First-principles data

InAlPt [P4/nmm] / DFT-r2SCAN / a 4.316 angstrom / unit-cell edge length c 6.261 angstrom / mass density 9.594 g cm⁻³ / mean NN distance 2.629 angstrom / min. Al–1NN distance 2.545 angstrom / maximum first-shell Al–neighbour separation r_max 2.545 angstrom
rhodium germanide [Pnma], +1.5% shear strain between [010] and [001] / DFT-r2SCAN / density of states N(E) averaged over approximately EF ± 0.2 eV 0.455 states/eV per atom / energy relative to the unstrained structure 0.871 meV/atom / stress in shear 1.232 GPa
ordered Hf0.25Zr0.75P [P-3m1], P-3m1 order with 20% unlike pairs / PET-OMAD-S (machine-learned potential) / isotropic aggregate VS 3.324 km/s / Debye temperature derived from elastic moduli 420.6 K
TiHf2Te6 [C2/m], +2% biaxial strain in the (100) plane / HSE06+D3(BJ) / computed E_gap 0.00 eV
Cd2InBiO6 [R3] / SevenNet-0 (machine-learned potential) / lowest zone-center optical phonon frequency (negative if imaginary) 83.96 cm-1
Al6NP4As [P3m1] / BEEF-vdW / lowest zone-center optical phonon frequency (negative if imaginary) 56.86 cm-1
TiNi4Zn2Ge [P4/mmm], P4/mmm order with 33% unlike pairs / DFT-HSE06 / computed E_gap 0.00 eV
Cu2ThAs2 [P-3m1] / DFT-r2SCAN / computed E_gap 0.23 eV
Pb2CaS3 [I4/mmm] / DFT-HSE06 / CBM effective mass 0.23 m0
ZnCo2Sc3 [P4/mmm], spins ferromagnetic / DFT-r2SCAN / net magnetic moment μ 0.12 μ_B/atom
Cu3Co2Zr3 [P-62m] / DFT-PBEsol / density of states N(E) averaged over approximately EF ± 0.2 eV 0.951 states/eV per atom
Mo2VSn2Te10 [P-3m1] / DFT (LDA) (remark: doubtful: it includes the strain energy of another functional's geometry) / ΔEf -0.01 eV atom⁻¹